{"compound": "decomposition of chemisorbed or physisorbed SiClI3 to surface-bound SiClI2 and I on Co/Si-terminated CoSi(100)", "method": "harmonic transition-state theory on RPBE//rev-vdW-DF2", "remark": "an adsorbate has partly split", "base-10 logarithm of the forward reaction rate constant in s⁻¹ at 200 °C": 11.8, "base-10 logarithm of the forward reaction rate constant in s⁻¹ at 300 °C": 11.9, "base-10 logarithm of the forward reaction rate constant in s⁻¹ at 400 °C": 11.9}
{"compound": "splitting of chemisorbed SiCl3F into adsorbed SiCl3 and a fluorine adatom on Si-terminated TaSi2(10-12)", "method": "harmonic transition-state theory on r2SCAN+rVV10//rev-vdW-DF2", "remark": "the same calculation in rev-vdW-DF2 missed its lab check on barriers; the saddle is mainly another motion than the bond's breaking", "base-10 logarithm of the forward reaction rate constant in s⁻¹ at 200 °C": 4.8, "base-10 logarithm of the forward reaction rate constant in s⁻¹ at 300 °C": 6.1, "base-10 logarithm of the forward reaction rate constant in s⁻¹ at 400 °C": 6.9, "log10 of the backward rate constant in site⁻¹ s⁻¹ at 300 °C and unit coverages": 3.0, "reactive sticking coefficient at 300 °C (log10)": -6.9}
{"compound": "splitting of CHCHCHCHC* into co-products CHCHCHC* and CH* on the (111) face of rhodium", "method": "harmonic transition-state theory on RPBE//rev-vdW-DF2", "base-10 logarithm of the forward reaction rate constant in s⁻¹ at 200 °C": 2.3, "base-10 logarithm of the forward reaction rate constant in s⁻¹ at 300 °C": 4.2, "base-10 logarithm of the forward reaction rate constant in s⁻¹ at 400 °C": 5.6, "log10 of the backward rate constant in site⁻¹ s⁻¹ at 300 °C and unit coverages": 4.2}
{"compound": "tmm ligand loss from Ru(tmm)(CO)* to give Ru(CO)* and tmm* on Ru(0001)", "system": "tmm: trimethylenemethane", "method": "harmonic transition-state theory on optB88-vdW//rev-vdW-DF2", "remark": "the same calculation in rev-vdW-DF2 missed its lab check on barriers; close to its periodic image, so may depend on the cell's size", "base-10 logarithm of the forward reaction rate constant in s⁻¹ at 200 °C": 5.1, "base-10 logarithm of the forward reaction rate constant in s⁻¹ at 300 °C": 6.4, "base-10 logarithm of the forward reaction rate constant in s⁻¹ at 400 °C": 7.3, "log10 of the backward rate constant in site⁻¹ s⁻¹ at 300 °C and unit coverages": 6.9}
{"compound": "surface reaction SiF(CH3)3_ads → Si(CH3)3_ads + F_ads on single-crystal Ir(111)", "method": "harmonic transition-state theory on RPBE//rev-vdW-DF2", "remark": "the reactant is unbound in this method, so this means little", "base-10 logarithm of the forward reaction rate constant in s⁻¹ at 200 °C": -5.9, "base-10 logarithm of the forward reaction rate constant in s⁻¹ at 300 °C": -2.8, "base-10 logarithm of the forward reaction rate constant in s⁻¹ at 400 °C": -0.6}
{"compound": "SiH3Br(ads) → SiH3(ads) + Br(ads) on Si-terminated tetragonal WSi2(112)", "method": "harmonic transition-state theory on rev-vdW-DF2", "remark": "this method missed its lab check on barriers", "base-10 logarithm of the forward reaction rate constant in s⁻¹ at 200 °C": 9.9, "base-10 logarithm of the forward reaction rate constant in s⁻¹ at 300 °C": 10.2, "base-10 logarithm of the forward reaction rate constant in s⁻¹ at 400 °C": 10.5, "log10 of the backward rate constant in site⁻¹ s⁻¹ at 300 °C and unit coverages": -1.3, "reactive sticking coefficient at 300 °C (log10)": -1.9}
{"compound": "splitting of Al(CH3)3Br* into Al(CH3)2Br* and CH3* on the Al3Ti(110) surface with aluminum as the outermost layer", "method": "harmonic transition-state theory on RPBE//rev-vdW-DF2", "remark": "only an estimate, as no saddle converged; further bonds break past the saddle", "base-10 logarithm of the forward reaction rate constant in s⁻¹ at 200 °C": 9.8, "base-10 logarithm of the forward reaction rate constant in s⁻¹ at 300 °C": 10.4, "base-10 logarithm of the forward reaction rate constant in s⁻¹ at 400 °C": 10.7}
{"compound": "splitting of Al(CH3)F2* into co-products AlF2* and CH3* on the (110) face of molybdenum", "method": "harmonic transition-state theory on r2SCAN+rVV10//rev-vdW-DF2", "remark": "the same calculation in rev-vdW-DF2 missed its lab check on barriers; no saddle, as the path falls straight to the products", "base-10 logarithm of the forward reaction rate constant in s⁻¹ at 200 °C": 12.0, "base-10 logarithm of the forward reaction rate constant in s⁻¹ at 300 °C": 11.9, "base-10 logarithm of the forward reaction rate constant in s⁻¹ at 400 °C": 11.9, "log10 of the backward rate constant in site⁻¹ s⁻¹ at 300 °C and unit coverages": 9.4, "reactive sticking coefficient at 300 °C (log10)": 0.0}